DFT results

According to hybrid DFT (HSE06), monoclinic PbCo$_2$(HPO$_3$)$_3$ (space group Cm) has a maximum absolute local magnetic moment on Co (atomic-sphere integration) of 2.66 μB.